Within r²SCAN+rVV10, monoclinic Fr3BP2 [P21/c, #14] is found to have a density of 5.17 g/cm³ and a ΔE vs. competing phases of 17 meV per atom.
Within r²SCAN+rVV10, trigonal SrGaSiH [P3m1, #156] is found to have a density of 4.19 g/cm³, a ΔE vs. competing phases of -21 meV per atom and an atomisation energy per atom of 3.56 eV per atom.
Experiment gives Na2ZrO3 (C2/c) a density of 4 g/cm³. Within r²SCAN+rVV10, monoclinic Na2ZrO3 [C2/m, #12] is found to have a density of 4.18 g/cm³, a ΔE vs. competing phases of -173 meV per atom and an atomisation energy per atom of 5.65 eV per atom.
Within r²SCAN, monoclinic Si3P2 [C2/m, #12] is found to have a density of 2.10 g/cm³ and an atomisation energy per atom of 4.23 eV per atom.
Hg4SiSe6 [Cc] was studied in r²SCAN+rVV10, where its density equals 7.49 g/cm³, its ΔE vs. competing phases equals 6 meV per atom and its atomisation energy per atom equals 2.50 eV per atom.
VWP2 [P-3m1] was studied in r²SCAN, where its density equals 8.92 g/cm³, its ΔE vs. competing phases equals 40 meV per atom, its atomisation energy per atom equals 5.52 eV per atom and its DOS at EF equals 0.47 per eV per atom.
Within r²SCAN+rVV10, rhombohedral Na2Li2SrP2 [R-3m, #166] is found to have a density of 2.41 g/cm³, a ΔE vs. competing phases of 6 meV per atom and an atomisation energy per atom of 2.90 eV per atom.
Experiment gives Ba2YCu3O7 (Pmmm) a density of 6.37 g/cm³ (theoretical density of ideal crystal). Within PBEsol, YBCO (Ba2YCu3O7) is found to have a density of 6.58 g/cm³ and a DOS at EF of 0.28 per eV per atom.
hexagonal BaMg3Te [P-6m2, #187] was studied in PBEsol, where its density equals 3.50 g/cm³ and its DOS at EF equals 0.31 per eV per atom.
orthorhombic TlP2N3F2 [Fdd2, #43] was studied in r²SCAN, where its density equals 5.10 g/cm³, its ΔE vs. competing phases equals -31 meV per atom and its atomisation energy per atom equals 4.36 eV per atom.
Within r²SCAN, tetragonal HfZr3Os4 [I4/mmm, #139] is found to have a density of 14.47 g/cm³, a ΔE vs. competing phases of 3 meV per atom, an atomisation energy per atom of 7.65 eV per atom and a DOS at EF of 0.17 per eV per atom.
Within r²SCAN, cubic ThPtSn [F-43m, #216] is found to have a density of 11.55 g/cm³, a ΔE vs. competing phases of -110 meV per atom and an atomisation energy per atom of 6.14 eV per atom.
Within PBE, tetragonal Ti2AgH2 [I4/mmm, #139] is found to have a density of 6.32 g/cm³, a ΔE vs. competing phases of 37 meV per atom, an atomisation energy per atom of 3.81 eV per atom and a DOS at EF of 0.40 per eV per atom.
Within PBEsol, Pd6Zn2SiP [P4mm] is found to have a density of 9.46 g/cm³ and a DOS at EF of 0.42 per eV per atom.
Within r²SCAN+D4, Hg2CdBrF5 [P3m1] is found to have a density of 8.03 g/cm³ and a ΔE vs. competing phases of 61 meV per atom.
Within r²SCAN, monoclinic KNa2Nb2O2(PO4)3 [Cc, #9] is found to have a density of 3.45 g/cm³ and an atomisation energy per atom of 5.57 eV per atom.
Within r²SCAN+rVV10, monoclinic K5Ti3O6F5 [P21/m, #11] (without spin polarization) is found to have a density of 3.32 g/cm³ and an atomisation energy per atom of 5.29 eV per atom.
SiH [Pnma] was studied in r²SCAN+D4, where its density equals 1.68 g/cm³ and its ΔE vs. competing phases equals 47 meV per atom.
monoclinic Sr2ZnWN4 [P21/m, #11] was studied in r²SCAN, where its density equals 6.67 g/cm³ and its atomisation energy per atom equals 5.00 eV per atom.
Within r²SCAN+rVV10, orthorhombic Y7Ir2Se2 [Imm2, #44] is found to have a density of 7.09 g/cm³, a ΔE vs. competing phases of 7 meV per atom, an atomisation energy per atom of 5.79 eV per atom and a DOS at EF of 0.53 per eV per atom.
Within r²SCAN, tetragonal LaAgSe2 [P-421m, #113] is found to have a density of 6.00 g/cm³, a ΔE vs. competing phases of 31 meV per atom and an atomisation energy per atom of 4.47 eV per atom.
tetragonal BaNi2P2 [I4/mmm, #139] was studied in r²SCAN, where its density equals 5.74 g/cm³, its ΔE vs. competing phases equals -6 meV per atom, its atomisation energy per atom equals 4.50 eV per atom and its DOS at EF equals 0.67 per eV per atom.
Tl2Ba2O3 [R-3m] was studied in r²SCAN, where its density equals 7.86 g/cm³, its ΔE vs. competing phases equals 181 meV per atom, its atomisation energy per atom equals 4.12 eV per atom and its DOS at EF equals 0.00 per eV per atom.
Within r²SCAN, Sc5Pt2 [C2/c] is found to have a density of 6.69 g/cm³, a ΔE vs. competing phases of 39 meV per atom, an atomisation energy per atom of 5.36 eV per atom and a DOS at EF of 1.33 per eV per atom.
Within PBE, trigonal Pt2B [P-3m1, #164] is found to have a density of 16.56 g/cm³, a ΔE vs. competing phases of 95 meV per atom, an atomisation energy per atom of 5.94 eV per atom and a DOS at EF of 0.32 per eV per atom.
tetragonal Re2Al3Si [P4mm, #99] was studied in PBEsol, where its density equals 9.63 g/cm³ and its DOS at EF equals 0.93 per eV per atom.
FeZrS [F-43m] was studied in r²SCAN, where its density equals 6.64 g/cm³, its ΔE vs. competing phases equals 729 meV per atom and its atomisation energy per atom equals 4.95 eV per atom.
Within PBEsol, tetragonal BaAl6Ge2 [P4/mmm, #123] is found to have a density of 4.11 g/cm³ and a DOS at EF of 0.42 per eV per atom.
Experimentally, PbTe (Fm-3m) has a density of 8.1 g/cm³ and a cohesive energy of 465 kJ/mol (heats of formation). hexagonal PbTe [P63/mmc, #194] was studied in r²SCAN+rVV10, where its density equals 8.07 g/cm³, its ΔE vs. competing phases equals 11 meV per atom and its atomisation energy per atom equals 3.26 eV per atom.
Within r²SCAN, tetragonal Zr2Rh [I4/mcm, #140] is found to have a density of 7.95 g/cm³, a ΔE vs. competing phases of 7 meV per atom, an atomisation energy per atom of 6.19 eV per atom and a DOS at EF of 1.35 per eV per atom.
Within r²SCAN, Ca4Au5Ge3 [Cm] is found to have a density of 8.83 g/cm³, a ΔE vs. competing phases of 2 meV per atom, an atomisation energy per atom of 3.87 eV per atom and a DOS at EF of 0.35 per eV per atom.
tetragonal YRu2As2 [I4/mmm, #139] was studied in r²SCAN+rVV10, where its density equals 8.47 g/cm³, its ΔE vs. competing phases equals 76 meV per atom, its atomisation energy per atom equals 5.57 eV per atom and its DOS at EF equals 0.41 per eV per atom.